Computed values

an O vacancy near the interface of amorphous Hf0.5Zr0.5O2 on amorphous SiO2, 1.2 Å into the amorphous Hf0.5Zr0.5O2 from interface 1 by TASK (remark: one site in one model; a nearby site is lower; a lower state of another sort isn't counted; a lower structure may be missing; the same calculation in HSE06 missed its lab check) => transition level above valence band of amorphous Hf0.5Zr0.5O2 (+2/0) 3.61 eV